r2SCAN on r2SCAN+rVV10 geometries run on clean (001) face of HfO₂ in the monoclinic phase, surface O atom (bonded to 3 Hf; 2.7 Å below the adsorbate-free surface's top heavy atom) beside intact adsorbed Cl2, coverage 0.95 per nm² (remark: the surface is metastable, as it has a lower form; partly dissociated, with a bond stretched by over 18%; at best metastable, as a reacted form is lower; a bond of the surface opens) finished: Bader charge of O (ground state) = -1.30 e, Bader charge of O (with the core hole, counting its charge) = -0.79 e